Computed values

formula; case; functional; average Rh–O bond length [Å]; intermolecular d_min(O···H) [Å]; intermolecular d_min(C···H) [Å]; shortest H···H contact between neighboring molecules [Å]; intermolecular d_min(Rh···C) [Å]
solid Rh(acac)3; molecular crystal, space group P21/c, 4 formula units per primitive cell, hypothetical packing copied from the Cr analogue; rev-vdW-DF2; 2.007; 2.28; 2.74; 2.20; 4.33